Crystal, Space group, System, Method, "Distance from the Ag atom to its nearest neighbour, Se (charge +1) [Å]", "Distance from the Ag atom to its nearest neighbour, Se (charge -1) [Å]", "Distance from the Ag atom to its nearest neighbour, As (charge -3) [Å]"
As2Se3, #12, interstitial Ag, r2SCAN+rVV10, 2.73, 2.67, 2.54